transition-state theory on r²SCAN+rVV10 predicts that the reaction Al-O + H2 → Al-H + H-O of one molecule with one Al-O bond in amorphous-phase HfAl2O5 (attack on Al in one AlO4 unit, breaking a representative 1.79 Å bond to O with 2 Al and 2 Hf neighbors at 107°, 109° and 110° to that bond) (remark: not checked against measurements; a learned potential made the glass; other bonds change too; the attacked bond doesn't fully break; no tunnelling or back reaction) has a log10 of the pre-exponential factor in s⁻¹ at 25 °C, including the zero-point contribution of 13.9, a log10 of the pre-exponential factor in s⁻¹ at 400 °C, including the zero-point contribution of 13.5 and a log10 of the pre-exponential factor in s⁻¹ at 900 °C, including the zero-point contribution of 13.3.
rev-vdW-DF2 predicts that the surface dissociation step RuH2* + * → RuH* + H* on Al/Ru-terminated RuAl(110) (remark: this method puts whole depositions too far uphill) has an energy of reaction with all species adsorbed separately of -0.21 eV.
HSE predicts that a substitutional Sn atom adjacent to a substitutional Mg atom in cubic diamond (C) (most stable configuration of each charge state) has a thermodynamic transition level ε(0/-1) relative to the valence band maximum at a hydrostatic volumetric strain of -1.5% of 4.930 eV, a thermodynamic transition level ε(0/-1) relative to the valence band maximum at a hydrostatic volumetric strain of +1.5% of 4.790 eV, a thermodynamic transition level 0/-1 above the valence band edge for -2% biaxial strain on (001), in the most stable defect orientation of 4.772 eV, a thermodynamic transition level 0/-1 above the valence band edge for +2% biaxial strain on (001), in the most stable defect orientation of 4.291 eV, a CTL (0/-1) from the valence band edge at -1% strain, [110] uniaxial loading, most favourable orientation of 4.746 eV and a CTL (0/-1) from the valence band edge at +1% strain, [110] uniaxial loading, most favourable orientation of 4.580 eV.
r²SCAN gives an O atom (bonded to 1 In and 2 Ga; to 2 In and 2 Ga without the defect; 3.60 Å from the defect) at interstitial H (charge -1; as H on metal; nearest metals In at 1.8 Å, Ga at 1.9 Å, In at 2.5 Å, Zn at 2.6 Å and In at 3.2 Å) in amorphous In-Ga-Zn oxide (In:Ga:Zn = 2:3:1) (remark: such values missed their lab check; a learned potential made the glass; usually not the lowest form at this charge) an oxygen-17 quadrupolar coupling C_Q of 4.93 MHz and a quadrupolar asymmetry parameter ηQ of 0.72.
HSE predicts that a near-interfacial O_i defect in a heterostructure of HfO2/SiO2 on Si0.5Ge0.5(001) epitaxially strained to Si (0.8 Å deep in a-SiO2 from interface 1 (top (001) surface of Si0.5Ge0.5), bonded to 2 Si at q = 0, to 2 Si at q = -2) (remark: one site in one model; includes a wider rearrangement of the stack; its rebonding leaves an atom further out short of a bond; not converged with the cell's size; its depth differs with its charge; this method missed its lab check) has an effective correlation energy U for defect charge q = -1 of 0.19 eV.
GGA-PBEsol predicts that polar orthorhombic (Pca21) ZrO2 (in-plane lattice fixed to the polar phase's (011) plane at -3% biaxial strain, most stable orientation of this phase) (remark: not checked against measurements) has an energy relative to the polar o-phase (Pca2_1) film of 0.0 meV per formula unit.
r²SCAN+rVV10//rev-vdW-DF2 gives the reaction N2H4* → 2 NH2* on Mo(110) precovered with 1.1 PhMe per nm² (1.75 nm² cell) (remark: not checked against measurements) an energy of reaction with all species adsorbed separately of -2.84 eV.
LC-ωPBE-D3(BJ)/SMD//B3LYP-D4 predicts that the aqueous cleavage of the Si-O bond of Si(OH)3-OSi(NH2)3 (a cluster model of silicon oxynitride) by HF (3 further explicit waters, etchant at 1 mol/L, associative path) (remark: this method missed its lab check) has a Gibbs free energy barrier at 25 °C (largest rise from the reactants or any preceding minimum) of 49.9 kJ mol⁻¹ and a log10 of the Eyring rate constant per bond (s⁻¹) at 25 °C and 1 M etchant of 4.0.
G0W0@ωB97X-D3(BJ)//ωB97X-D3(BJ) predicts that gaseous BMe2Ph (name: dimethyl(phenyl)borane) has a vertical ionization energy from occupied level 1 (counted from the HOMO, degenerate levels as one) of 9.2 eV, a vertical ionization energy from occupied level 2 (counted from the HOMO, degenerate levels as one) of 11.0 eV, a vertical ionization energy from occupied level 3 (counted from the HOMO, degenerate levels as one) of 12.3 eV, a vertical ionization energy from occupied level 4 (counted from the HOMO, degenerate levels as one) of 12.9 eV, a vertical ionization energy from occupied level 5 (counted from the HOMO, degenerate levels as one) of 13.0 eV and a vertical ionization energy from occupied level 6 (counted from the HOMO, degenerate levels as one) of 13.5 eV.
r²SCAN+rVV10 with HSE06 band edges + a hydrogenic model with r²SCAN's band mass gives a Sr atom occupying a Bi lattice site in rhombohedral Bi2Te3 (dopant-favourable growth limit, (Δμ_Sr, Δμ_Bi) = (-4.04, -0.67) eV with respect to the elements) (remark: not checked against measurements) a charge-state 0 formation energy (EF at the VB maximum) of 0.93 eV.
G0W0@ωB97X-D3(BJ)//ωB97X-D3(BJ) gives gaseous GaPhCl2 (name: dichloro(phenyl)gallium) a vertical ionization energy from occupied level 1 (counted from the HOMO, degenerate levels as one) of 9.7 eV.
r²SCAN+rVV10 predicts that the reaction 1/2 Cl2(g) → Cl(surface) on Pd(100) + 6.6 Cl/nm² (adsorbed on the bare surface) (cell area 1.21 nm²) (remark: this method missed its lab check; its electronic state is in doubt; r2SCAN+rVV10's magnetism here may be an artefact) has an average ΔE of reaction over the coverage range from zero to the present coverage of -2.11 eV and a mean energy of reaction for raising the coverage from 3.3 per nm² to this value of -1.83 eV.
HSE06 on r²SCAN+rVV10 geometries predicts that the 8-formula-unit BaTiO3 perovskite supercell with 1 Sr substituted for Ba and 1 Hf for Ti (single quasi-random supercell, zero stress) (remark: not checked against measurements) has an energy with respect to 0.875 BaTiO3 + 0.125 SrHfO3 in their perovskite phases of -9.9 meV per formula unit.
r²SCAN gives interstitial O paired with Mn substituting for Cu in Cu in Fm-3m (108-site supercell, pair separation 4.07 Å, 1 common host neighbor, O coordinated by 6 Cu) (remark: not checked against measurements) a binding energy (positive for attraction) of 0.021 eV.
r²SCAN+rVV10//rev-vdW-DF2 predicts that H adatom on Co/Si-terminated CoSi(100) pre-dosed with CH2CHCH2 at 3.4 nm⁻² (A = 1.17 nm²) (remark: the same calculation in rev-vdW-DF2 missed its lab check on clean surfaces; the slab's lower magnetic state isn't used) has a ΔEf (vs. H2(g)) of -0.30 eV and a change in adsorption energy relative to the clean surface (positive = weaker binding) of -0.02 eV.
r²SCAN predicts that CuI in F-43m (under uniaxial tension along [100], all other stress components relaxed) (remark: past the first instability in r2SCAN) has a true tensile stress at 60% strain of 14.9 GPa, a true tensile stress at 62.5% strain of 14.9 GPa, a true tensile stress at 65% strain of 14.9 GPa, a true tensile stress at 67.5% strain of 14.9 GPa and a true tensile stress at 70% strain of 14.8 GPa.